Task: estimate the HSE06//r2SCAN+rVV10 result for Ge(100)-(2×1), with one H on each dimer atom, after replacing 0.8 H per nm² by Cl (1.28 nm² cell) (remark: r2SCAN+rVV10 missed its lab check on level shifts).
Answer: shift of the vacuum level from the unmodified surface (against the potential deep in the slab) 0.32 eV